Task: estimate the WC result for YSc2Pt6Pd3 (C2/m) (remark: doubtful: it includes the strain energy of another functional's geometry).
Answer: alloy formation enthalpy from the P4/mmm parent compounds YPt2Pd and ScPt2Pd 9.822 meV/atom